crystal & case & functional & remark & ΔE_seg, most stable site, referenced to the like site in bulk RuAl (negative for binding) [eV] \\
\hline
Sn on the Al site at the Σ3 (112)[11̄0] symmetric tilt grain boundary of CsCl-type RuAl & 1.15 solute atoms per nm² & DFT-r2SCAN & not checked against measurements & -0.08 \\